Simulation summary

r2SCAN predicts that strontium calcium hafnium oxide (Sr₃Ca₃HfO₈) (#12) (+2% strain along the [001] axis, no transverse cell relaxation) has an E_strain of 3.165 meV atom⁻¹ and a σ_uniaxial (tensile > 0) of 3.406 GPa.
r2SCAN predicts that rock-salt YN (Fm-3m) (+1.6% biaxial strain in the (110) plane) has an E_strain of 8.485 meV atom⁻¹ and a ⟨σ_∥⟩ (tension positive) of 5.877 GPa.
PET-MAD-S 1.6+D3(BJ) (machine-learned potential) gives potassium oxide (KO) (#64) (under uniaxial strain of +0.75% in the [100] direction) an E_strain of 0.184 meV atom⁻¹ and a σ_uniaxial (tensile > 0) of 0.429 GPa.
PET-MAD-S 1.6 (machine-learned potential) predicts that Ag2ZnSiO4 (Pc) (-0.8% biaxial strain in the (001) plane) has an E_strain of 0.484 meV atom⁻¹ and a ⟨σ_∥⟩ (tension positive) of -0.755 GPa.
MACE-MPA-0 (machine-learned potential) predicts that GaInAl₄P₄As₂ (#8) (under uniaxial strain of +1.5% in the [001] direction) has an E_strain of 1.640 meV atom⁻¹ and a σ_uniaxial (tensile > 0) of 1.562 GPa.
PET-OMAD-S (machine-learned potential) predicts that barium strontium titanium oxide (BaSr₂Ti₃O₉) (#123) ((100) plane strained biaxially by +1%, remaining dimensions unchanged) has an E_strain of 3.011 meV atom⁻¹ and a ⟨σ_∥⟩ (tension positive) of 3.914 GPa.
PET-MAD-S 1.6 (machine-learned potential) gives In2Cu3SnSb3 (Cm) (+3% uniaxial strain along [010]) an E_strain of 1.004 meV atom⁻¹ and a σ_uniaxial (tensile > 0) of 0.358 GPa.
HSE06 gives CoAl2SO8 (Cmmm) (+1.6% biaxial strain in the (001) plane) (remark: doubtful: two programs disagree under PBEsol) an E_strain of 5.405 meV atom⁻¹.
PET-OMat-S (machine-learned potential) predicts that Pu₃Al intermetallic (#99) (ε_biax = +3.6% in the (001) plane) has an E_strain of 12.67 meV atom⁻¹ and a ⟨σ_∥⟩ (tension positive) of 2.473 GPa.
MACE-MPA-0 (machine-learned potential) predicts that Ta₂CrFeRu₂ intermetallic (#12) (under uniaxial strain of +4.5% in the [100] direction) has an E_strain of 17.84 meV atom⁻¹ and a σ_uniaxial (tensile > 0) of 8.455 GPa.
PET-MAD-S 1.6 (machine-learned potential) predicts that ordered Ge₁.₅Si₁.₅N₄ (#146) (under uniaxial strain of +3% in the [0001] direction) has an E_strain of 12.49 meV atom⁻¹ and a σ_uniaxial (tensile > 0) of 12.94 GPa.
PBEsol predicts that indium gallium scandium nitride (InGa₂Sc₃N₆) (#38) (ε_biax = +2% in the (001) plane) has an E_strain of 6.277 meV atom⁻¹ and a ⟨σ_∥⟩ (tension positive) of 3.992 GPa.
GFN1-xTB (tight binding) gives orthorhombic Bi₂Se₃ (#62) (ε_biax = -0.75% in the (001) plane) (remark: doubtful: it relaxed to a cell whose proportions differ from the given one's by over 8%) an E_strain of 0.857 meV atom⁻¹ and a ⟨σ_∥⟩ (tension positive) of -0.715 GPa.
r2SCAN gives ordered ZnGa₀.₅Al₀.₅ (#12) ((001) plane strained biaxially by +2.4%, remaining dimensions unchanged) (remark: doubtful) an E_strain of 11.02 meV atom⁻¹.
PET-OMat-S (machine-learned potential) predicts that strontium titanium iron oxide (Sr₃TiFe₂O₉) (#123) (+1.6% strain along the [110] axis, no transverse cell relaxation) has an E_strain of 2.464 meV atom⁻¹ and a σ_uniaxial (tensile > 0) of 4.000 GPa.
SevenNet-0 (machine-learned potential) predicts that MnFe₂Co₂ intermetallic (#42) (+2.25% [010]/[001] shear strain) (remark: doubtful: it relaxed to a cell whose proportions differ from the given one's by over 8%) has an E_strain of -13.01 meV atom⁻¹ and a tangential stress of -0.373 GPa.